DFT results

[rev-vdW-DF2] ordered W₀.₇₅Mo₀.₂₅O₃ (space group I4mm, No. 107), under uniaxial strain of +1.6% in the [001] direction: electron effective mass = 0.25 electron masses
[PBEsol] SiC (space group Pmm2): density of states within about 0.2 eV of the Fermi level = 0.146 states/eV per atom
[PBEsol] NbSi3C2Ge2 (space group Cm) (remark: doubtful: it includes the strain energy of another functional's geometry): formation energy = 0.06 eV per atom
[Stillinger-Weber (force field)] CdZnSSe (space group Cm, No. 8), under biaxial strain of +1.5% in the (010) plane: volume = 24.2 Å³ per atom